compound, symmetry, system, method, remark, result
amorphous 10:1:1 indium-gallium-zinc oxide, -, "In atom (neighbours O at 2.09, 2.10, 2.14, 2.17 and 2.49 Å; nearest metal Zn at 3.22 Å; 1.8 Å from the defect) at an O vacancy (charge +2; the missing O was bonded to 3 In; nearest metals In at 1.8 Å, In at 2.4 Å, In at 2.5 Å, In at 3.2 Å and In at 3.3 Å)", r2SCAN ΔSCF, "not checked against measurements; a learned potential made the glass; without the cell's charged background, about 0.2 eV higher per unit of positive charge", In 3d BE shift vs. mean In BE of the defect-free film 0.62 eV
Ni(iPr-dad)2 adsorbed on Al/Ni-terminated NiAl(110) precovered with 8.5 H per nm², -, "1.64 nm² cell, iPr-dad: 1,4-diisopropyl-1,4-diazabutadiene", RPBE//rev-vdW-DF2, the same calculation in rev-vdW-DF2 missed its lab check on clean surfaces, "surface binding energy of the adsorbate, Eb (negative if bound) 0.45 eV; adsorption energy penalty vs. the clean surface (positive = weaker binding) 0.01 eV"
gaseous AsMe2(OSiMe3), -, name: dimethyl(trimethylsiloxy)arsine, binary-encounter-Bethe (BEB) theory on Hartree-Fock orbitals with an ωB97M-V threshold, not checked against measurements, total EI cross section (70 eV) 22.4 Å²; total EI cross section (100 eV) 21.7 Å²; total EI cross section (200 eV) 17.1 Å²; total EI cross section (500 eV) 9.91 Å²; total EI cross section (1000 eV) 5.98 Å²
the reaction RuCl2(CO)3* + H* → RuCl(CO)3* + HCl* on Ru(0001) precovered with 9.8 H per nm², -, 1.02 nm² cell, rev-vdW-DF2, "this method missed its lab check on clean surfaces' barriers; the barrier may be too high, as the path starts above the reactants' lowest state; the barrier may be too low, as DFT didn't follow the whole path; DFT didn't follow the whole path", E_act vs. separately adsorbed reactants 1.47 eV
the reactant complex of the gas-phase ligand exchange Ni(dmap)2 + AlH3 → NiH(dmap) + AlH2(dmap), -, singlet; dmap: 1-dimethylamino-2-propoxide, ωB97X-D3(BJ), spin-contaminated, r(Al–O) for the bond made in the reaction 1.85 Å; Mayer bond order of the Al–O bond formed in the reaction 0.62
the reaction AlHI2* → AlI2* + H* on Al/Cu-terminated η2-CuAl(001) (axes b < c < a), -, -, r2SCAN+rVV10//rev-vdW-DF2, the same calculation in rev-vdW-DF2 missed its lab check, "forward barrier Ea,fwd, referenced to the adsorbed reactant 0.60 eV; energy of the activated complex relative to the reactant in the gas phase -1.86 eV"
GaAs (gallium arsenide), "F-43m, no. 216", "Bi on As's site at the Ga core of the Frank partial of vacancy type, b = 1/3⟨111⟩, ξ = ⟨110⟩, SF plane (111), best core geometry from the search, supercell length 16.0 Å per defect along the line", HSE06 on r2SCAN geometries, the same calculation in r2SCAN missed its lab check in Si, binding energy to the dislocation in charge state 0 (positive = attractive) 0.73 eV
Si2N2O (disilicon dinitride oxide), "Cmc21, no. 36", "substitutional antimony on the silicon site (Sb_Si), overall spin moment 0 μB when the defect charge is -1, 1 μB when it is -2", DD-r2SCAN + one-dimensional multiphonon theory with HSE06 coupling, "one charge is never the lowest (negative U); the same atoms are lower as another defect; depends on where the coupling is taken; such values missed their lab check badly, and real capture can be far faster", "electron-capture cross section of the -1 charge state at 300 K, direct multiphonon process 2.4e-18 cm²"
gas-phase reaction MoO2(acac)2 + SiH(NH2)3 → MoH(O)2(acac) + Si(NH2)3(OC(CH3)(CHC(O)(CH3))), -, second reactant: a molecular model of a hydride on nitride; surface modeled: silicon nitride; acac: acetylacetonate, ωB97M-V//ωB97X-D3(BJ) (ωB97X-V for some structures), "not checked against measurements; part of the path wasn't followed, so the barrier may be higher", enthalpy of the singlet transition state relative to the separated reactants at 298 K 101.0 kJ mol⁻¹
B-substituted 3C-SiC (F-43m) at a doping level of 1.5×10²¹ atoms/cm³ (3.12% of C lattice positions), -, "neutral dopants in a periodic supercell, undoped r2SCAN lattice parameters, without SOC", HSE06 on r2SCAN geometries, "not checked against measurements; unreliable, as the coarse k-mesh may polarize the carriers falsely; its carriers are neither clearly free nor bound", minority-minus-majority spin splitting of the conduction band minimum (CBM) 0.005 eV
2H-aluminum nitride, -, "substitutional beryllium on the aluminum site adjacent to substitutional carbon on the nitrogen site (Be_Al–C_N), charge +1, spin 1/2, about Cs symmetry, nucleus: Al with 4 N at 1.87 to 2.02 Å, 3.0 Å from the atom with the most spin, mean of 2 alike", r2SCAN on HSE06 geometries, this charge is never the stable one, ²⁷Al nuclear quadrupole coupling constant (NQCC) 9.06 MHz; net spin within the atom's Voronoi cell 0.017 electrons
isolated manganese adatom on the (111) surface of iridium subjected to 1.5% tensile biaxial strain, -, -, transition-state theory on PBEsol with r2SCAN+rVV10's prefactor, not checked against measurements, "rate constant k_hop(25 °C) per path, easiest direction 2.4e+08 s⁻¹; rate constant k_hop(100 °C) per path, easiest direction 1.5e+09 s⁻¹; rate constant k_hop(250 °C) per path, easiest direction 1.3e+10 s⁻¹; rate constant k_hop(400 °C) per path, easiest direction 4.2e+10 s⁻¹"
CuAl2 (copper dialuminide), "I4/mcm, no. 140", "randomly placed W atoms on Al sites, 4% of Al sites, equivalent to 2.9 per 100 total lattice sites", r2SCAN on PBEsol geometries, -, N(EF) 0.33 states/(eV atom)
Al2O3/GaN(0001), -, O atom (bonded to 3 Al at 1.75 to 1.92 Å; 2.6 Å from the defect's centre; 2.8 Å into the amorphous Al2O3 from the interface at the Ga face (0001) of GaN) at an O vacancy with added 2 F (charge 0; 0.7 Å into the amorphous Al2O3 from the interface at the Ga face (0001) of GaN) in a stack, HSE06, one small model of the interface; the glass has partly ordered, IAO partial charge on O in the ground state -0.89 e
adsorbate-free Ti(0001) surface, -, "ordered monolayer of the amine C4H11N (R-NH2 → RNH2*, R = butyl), packing density 5.39 molecules/nm², 2 per supercell", rev-vdW-DF2, "r2SCAN+rVV10's magnetism here may be an artefact; without spin, though the layer may be magnetic", "gauche defect count of the molecular tails 0 per cell; mean number of adsorbate–substrate bonds 1 per molecule; avg. bond length, adsorbate N to substrate Ti 2.25 Å"
Al8SbAs7, "F-43m, no. 216", "substitutional copper on the aluminum site (Cu_Al), ordered alloy, 16e site, first shell of 3 As and 1 Sb atoms, mean neighbour distance 2.49 Å", r²SCAN, -, Bader charge of the Cu atom in charge state -2 0.16 e
gas-phase dissociative electron attachment e⁻ + PdCp(NH2) → PdCp + NH2⁻, -, -, CCSD(T)//ωB97X-D3(BJ), not checked against measurements; some of this molecule's thresholds have a large triples correction; a structure keeps a stray imaginary mode, "Eth (thermochemical, 0 K) 1.77 eV"
alpha-Al2O3, R-3c, "C on Al's site next to a vacancy of O, net spin 1 μB at charge +2 and 0 μB at charge +1", HISS + one-dimensional multiphonon theory with HSE06 coupling, "one charge is never the lowest (negative U); a lower electronic state was found; one vibration describes it poorly; other routes probably dominate; depends on where the coupling is taken; such values missed their lab check badly, and real capture can be far faster", "electron-capture cross section of the +2 charge state at 300 K, direct multiphonon process 2.5e-22 cm²"
an O vacancy with Mg in place of Hf beside it near the interface of monoclinic HfO2(001) on amorphous SiO2, -, 0.7 Å into the monoclinic HfO2 from interface 1, HISS, one site in one model; the same calculation in HSE06 missed its lab check, trap level Et(0/-1) above EV of monoclinic HfO2 5.81 eV
In(CH3)2F + Al(CH3)3 → In(CH3)3 + Al(CH3)2F (gas-phase ligand exchange), -, -, PBE0-D3(BJ)//ωB97X-D3(BJ), not checked against measurements, reaction enthalpy ΔHr (298 K) -78.6 kJ mol⁻¹
α-cristobalite SiO2(101) with 4.9 Q³ silanols/nm², -, "C atom (in CHO2Ru; bonded to H and 2 O) of the adsorbed product of the step O-Ru(C5H5)* + HCOOH → O-Ru(O2CH)* + CpH (earlier: RuCp2 binds at O-H and loses Cp as CpH), coverage 0.61 × 10¹⁴ cm⁻²", HSE06 ΔSCF on r2SCAN+rVV10 geometries, "its lab check passed, but had no case like this; the product may have lower forms; less sure, as electrons probably drifted into a level that the hole pulls down", "C 1s BE (vs. E_vac of the adsorbate-free surface, one-point calibration to experiment) 294.29 eV"
initially clean Ag(111) after adsorption of 10.4 Br atoms per nm², -, "removal of one surface atom as Ag(g), periodic surface cell, 0.86 nm² in area", rev-vdW-DF2//r2SCAN+rVV10, "not checked against measurements; a rebuilt layer, which a real surface needn't reach; an upper bound", "E_removal (easiest site found, any ligands from the surface) 3.29 eV"
2H-MoTe2 (P63/mmc) with Re on 12.5% of the Mo sites (1.6×10²¹ cm⁻³), -, "bulk layered crystal, periodic array of neutral dopants, at the undoped r2SCAN+rVV10 lattice, site symmetry mm2, no spin-orbit coupling", LAK on r2SCAN+rVV10 geometries, "not checked against measurements; another form is close in energy, and other methods may prefer it; other states lie between the host-like edges", calculated doped-minus-undoped band gap difference using the host-like band edges -0.020 eV
gaseous Ir(dmae)2, -, name: bis(2-dimethylaminoethoxo)iridium, G0W0@ωB97X-D3(BJ)//ωB97X-D3(BJ), not checked against measurements, "binding energy of the occupied level numbered 13 from the HOMO, degenerate sets counted once 12.6 eV; binding energy of the occupied level numbered 14 from the HOMO, degenerate sets counted once 12.9 eV; binding energy of the occupied level numbered 15 from the HOMO, degenerate sets counted once 13.2 eV; binding energy of the occupied level numbered 16 from the HOMO, degenerate sets counted once 13.3 eV; binding energy of the occupied level numbered 17 from the HOMO, degenerate sets counted once 13.7 eV; binding energy of the occupied level numbered 18 from the HOMO, degenerate sets counted once 14.1 eV"
a Ge dangling bond (backed by two Si and one Ge) with added Cl near the interface of SiO2 on relaxed Si0.75Ge0.25(001), -, 0.9 Å into the Si0.75Ge0.25 from interface 1, HISS, "one site in one model; the site was built around H, so may be tight; a lower structure may be missing; not checked against measurements", "dissociation energy for release of a free Cl atom, defect charge q = 0 in both initial and final states 3.35 eV; energy gain upon attaching an isolated chlorine atom with the electron chemical potential at the VBM of Si0.75Ge0.25 3.35 eV; chlorine binding energy referenced to the isolated atom (Fermi energy at the center of the Si0.75Ge0.25 bandgap, positive if favorable) 3.35 eV; binding energy relative to an isolated Cl atom with the Fermi level at the conduction band minimum of Si0.75Ge0.25 (positive = bound) 2.87 eV"
amorphous 1:2:1 indium-gallium-zinc oxide, -, "O atom (bonded to 1 In, 1 Ga and 2 Zn; 3.32 Å from the defect) at interstitial H (charge +1; as a hydroxyl; nearest metals Ga at 2.5 Å, Ga at 2.5 Å, Zn at 2.9 Å, In at 3.0 Å and In at 3.9 Å)", HSE06 on r2SCAN geometries, such values missed their lab check; a learned potential made the glass, ¹⁷O QCC (C_Q) 1.55 MHz
"supported Ru_6 cluster on NH2- and NH-covered β-Si3N4(10-10) (4.5 and 4.5 per nm², respectively)", -, most stable of the structures adsorbed flat, r2SCAN+rVV10, the flat form isn't level, "d_min(Ru-Ru) in the cluster 2.22 Å; shortest distance to a surface H atom 2.10 Å; net atomic charge summed over the cluster, Bader method 0.11 e; ms of the cluster (Hirshfeld, net) 1.9 μB; cluster adhesion energy referenced to the unrelaxed gas-phase cluster in its supported shape (positive means bound) 4.54 eV"
otherwise clean InAs(110), -, "reaction C2H5* + H* → C2H6(g) (recombinative desorption) at two bonded surface atoms (In-C2H5 and As-H), 1.57 nm² cell", ωB97M-V//r2SCAN+rVV10, not checked against measurements, "energy change of reaction, final state = separated products -0.37 eV; surface reaction energy excluding product desorption -0.70 eV; energy cost of desorbing the gaseous product from the surface 0.33 eV"
Nb2O5 with an amorphous structure, -, "one H2O molecule, static geometry at the minimum-energy site of one simulation cell, centre 2.4 Å from the closest atom of the guest-free glass, closest contact H···O = 1.64 Å", r2SCAN+rVV10, "a learned potential made the glass; for the intact gas, which may also react with the glass", harmonic wavenumber ν̃ of the 7th highest guest mode in a rigid glass matrix 420 1/cm; harmonic wavenumber ν̃ of the 8th highest guest mode in a rigid glass matrix 270 1/cm; harmonic wavenumber ν̃ of the 9th highest guest mode in a rigid glass matrix 180 1/cm
bare TiN (100) substrate, -, "O atom (in C9H21O3Ti; bonded to C and Ti, and to Ti of the surface; one of 3 alike) of the adsorbed product of the step Ti(OiPr)4 → Ti(OiPr)3* + OiPr*, coverage 0.86 × 10¹⁴ cm⁻²", r2SCAN+rVV10, not fully relaxed in its magnetic state; the product may have lower forms, bond distance R(O–C) 1.42 Å; bond distance R(O–Ti) 1.90 Å; O–Ti bond length to the surface 2.07 Å; vertical position with respect to the top non-H surface atom prior to adsorption 2.1 Å
OsAl, "Pm-3m, no. 221", substitutional cobalt on the osmium site (Co_Os), r²SCAN, -, "net Bader charge of cobalt -1.04 e; Co site moment, m(Co) 0 μB; Ω_rel -3.3 Å^3; minimum Co-Al distance 2.56 Å; minimum Co-Os distance 2.99 Å"
bilayer of ZrSSe (Se-Zr-S from the bottom) on ZrSSe (S-Zr-Se from the bottom) in AbC BcA stacking, -, "site order: bottom to top, uppercase = anion", optB86b-vdW, not checked against measurements, rigid-layer shear mode frequency 11.2 1/cm; rigid-layer breathing mode frequency 34.0 1/cm